First-principles data

At the PBEsol level, HgSnSeTe (Pmm2) shows a D(E) averaged from about 0.2 eV below to about 0.2 eV above EF of 0.218 states/eV per atom and an average Fermi velocity of 7.007 10⁵ m/s.